Simulation summary

Compound	Space group	Functional	Remark	Formation energy [eV/atom]
InAlLa2O6	R-3, no. 148	HSE06 hybrid DFT	-	-2.97
Mg2Cs2Si2O7	P-31m, no. 162	DFT-LDA	doubtful: it includes the strain energy of another functional's geometry	-2.84
FeAg2SiS4	Fmm2, no. 42	DFT (PBEsol)	-	-0.34
Mg7S3SeTe3	R3m, no. 160	r2SCAN meta-GGA	-	-1.32
VNb2Ta4	Cmmm, no. 65	DFT (PBEsol)	-	0.09
MnK2Cl4Br2	I4/mmm, no. 139	MACE-MPA-0 (machine-learned potential)	-	-1.47
Na2SICl3Br2	Fmm2, no. 42	DFT-LDA	doubtful: it relaxed to a cell whose proportions differ from the given one's by over 8%	-0.99
La2SeO5	Aem2, no. 39	DFT (PBEsol)	doubtful: it includes the strain energy of another functional's geometry	-2.48
Hg3MgTe4	P-43m, no. 215	PET-MAD-S 1.6+D3(BJ) (machine-learned potential)	-	-0.40
sodium gallate (NaGaO2)	I-42d, no. 122	DFT (PBEsol)	-	-1.93
NbHfS2Te2	P3m1, no. 156	r2SCAN meta-GGA	doubtful: it includes the strain energy of another functional's geometry	-1.06
Pb2SrTl2Se4	C2/m, no. 12	r2SCAN+rVV10	-	-0.85
Fe3V5	Cmmm, no. 65	PET-OMat-S (machine-learned potential)	-	-0.16
AlBa2	I4/mmm, no. 139	DFT (PBEsol)	-	-0.10
Na2CdGeSe4	I-4	r2SCAN meta-GGA	-	-0.85
SrLuAgSe3	Cmcm	r2SCAN+D3(BJ)	-	-1.71